Computed values

Ba2NH (space group P-3m1); GGA-PBEsol; εs 22.6
tetragonal CdLiCsTe2 (space group No. 119); HSE; elastic constant C33 27.32 GPa; elastic constant C44 8.73 GPa; isotropic Poisson ratio (VRH) 0.251; vL (polycrystal) 2.587 km/s; aggregate shear-wave velocity VS 1.493 km/s; elastic-constant Debye temperature TD 151.5 K
MoAl (space group P4/nmm), (100) surface, 9.6 Å film; HSEsol; calculated Eg 0.00 eV
tetragonal Al4NbTi2Ta (space group No. 139); r²SCAN; E_form -0.39 eV atom⁻¹
tetragonal Ga2SSe2 (space group No. 109); GGA-PBEsol; calculated largest energy gap near the Fermi level 1.778 eV; calculated E_LUMO − E_HOMO 1.778 eV
orthorhombic phosphorus pentabromide (PBr5) (space group No. 57), (010) surface plane, 8.8 Å slab; HSE; calculated lowest direct bandgap 2.819 eV
Ca2Au9Sn (space group C2/m), Cd substituting for Au (6-fold site), 1 in 27; r²SCAN (remark: doubtful: the cells may differ in a second way, such as a distortion that only some of them made, so their differences needn't come from the stated change); cell length a 9.886 Å; lattice parameter b 5.624 Å; cell length c 9.521 Å; avg. dopant–NN distance (6 neighbors) 2.756 Å; volume change per atom 1.204 %
tetragonal CuPtZr4 (space group No. 123), Co_Pt defect, site fraction 1/4; PET-OMat-S (machine-learned potential); ΔE_sub 1.52 eV
orthorhombic Ni2CoRu4 (space group No. 42); GGA-PBEsol; V/N 12.1 Å³/atom
tetragonal AgAuPdSc (space group No. 119), Au_Sc⁰ defect, 32-atom host supercell; r²SCAN; mean radial displacement of the defect's first coordination shell (positive outward) 0.007 Å; largest atomic shift in the host crystal 0.053 Å
RbHS (space group P21/m), (010) surface, 5.0 Å film; HSE12s; E_vac − E_VBM 5.49 eV
tetragonal Sn2In (space group No. 139), (001) surface plane, 22.1 Å slab; GGA-PBEsol; electronic density of states near the Fermi level (within about 0.2 eV) 0.519 states/eV per atom
cubic Ru7Zr4Si6 (space group No. 229), Ti_Zr defect, site fraction 1/8; r²SCAN; cell length a 8.003 Å; avg. dopant–NN distance (12 neighbors) 2.807 Å; volume change per atom -0.890 %
L12 Pt3Ti (space group No. 221), Zr_Pt defect, doped with 16.7% zirconium; HSE; electronic density of states near the Fermi level (within about 0.4 eV) 0.564 states/eV per atom
trigonal Hf6O (space group No. 162); r2SCAN+D3(BJ)-ATM; electronic density of states near the Fermi level (within about 0.4 eV) 0.563 states/eV per atom
stannite SnZnAg2Te4, Cu_Zn defect, site fraction 1/4; HSE; calculated largest energy gap near the Fermi level 0.318 eV; calculated E_LUMO − E_HOMO 0.000 eV
orthorhombic Pd2B (space group No. 58), (010) surface plane, 7.6 Å slab; HSE (remark: doubtful); electronic density of states near the Fermi level (within about 0.2 eV) 0.222 states/eV per atom
triclinic Au5Ni13Li2 (space group No. 1), pair in the close arrangement; HSE12s (remark: doubtful: the run may have ended in a false, metastable or unconverged electronic or spin state); electronic density of states near the Fermi level (within about 0.4 eV) 0.236 states/eV per atom; spin polarization near the Fermi level -10.19 %; net μ_spin per cell 12.59 μ_B; largest local spin magnetic moment μ_spin 1.065 μ_B
tetragonal NiPtW6 (space group No. 123), Ni_Pt⁰ defect, relative to the pure elements, supercell of 32 atoms; HSE (remark: doubtful: it includes the strain energy of another functional's geometry); energy of formation 1.25 eV
hexagonal Pd6BaSi4 (space group No. 187), Ga_Si defect (8-fold site), site fraction 1/12; r²SCAN; electronic density of states near the Fermi level (within about 0.4 eV) 0.382 states/eV per atom
orthorhombic Hf2N2Se (space group No. 71); TM (remark: doubtful: it includes the strain energy of another functional's geometry); E_form -1.68 eV atom⁻¹
orthorhombic Hg2Cd2SeTe3 (space group No. 25); r²SCAN; cell length a 4.578 Å; lattice parameter b 9.150 Å; cell length c 6.439 Å
tetragonal SnNiBaGe2 (space group No. 107); r²SCAN; electronic density of states near the Fermi level (within about 0.4 eV) 0.384 states/eV per atom
monoclinic Nb2Zr3N5 (space group No. 12), Nb_Zr⁰ defect (site 1 of 2), relative to the pure elements, supercell of 30 atoms; PET-MAD-S 1.6 (machine-learned potential); energy of formation 1.65 eV
tetragonal Pd9Fe2Nb (space group No. 123); r²SCAN (remark: not the ground state); electronic density of states near the Fermi level (within about 0.4 eV) 0.642 states/eV per atom; spin polarization near the Fermi level -41.51 %; largest local spin magnetic moment μ_spin 3.569 μ_B
trigonal Pd2MgCaSi2 (space group No. 164), Au_Pd defect, site fraction 1/18; r2SCAN+D3(BJ)+SOC; ΔE_sub 0.40 eV
orthorhombic HfInAgS4 (space group No. 74), Cd_In defect, site fraction 1/4; r²SCAN; ΔE_sub 1.12 eV
rhombohedral cadmium sulphide (CdS) (space group No. 160), (11-20) surface plane, 8.2 Å slab; HSE; calculated lowest direct bandgap 2.793 eV; vs measured: bulk CdS (P63mc): band gap 2.42 eV (bulk)
Ca8As5Se (space group I-4), neutral C interstitial, 28-atom cell; HISS; electronic density of states near the Fermi level (within about 0.4 eV) 0.058 states/eV per atom
trigonal ordered Cd0.75Zn0.25S (space group No. 156), Vac_S⁰ defect (site 2 of 8), relative to the pure elements, supercell of 48 atoms; MACE-MPA-0 (machine-learned potential); energy of formation 2.50 eV
monoclinic CdCu2GeSe3Te (space group No. 8), Bi_Te defect, site fraction 1/4; HSE (remark: doubtful: it includes the strain energy of another functional's geometry); ΔE_sub 1.54 eV
HgSe (space group Pmmn), (100) surface, 8.7 Å film; HSE; calculated Eg 1.38 eV; vs measured: bulk HgSe (F-43m): band gap 0.0 eV (zero-gap material)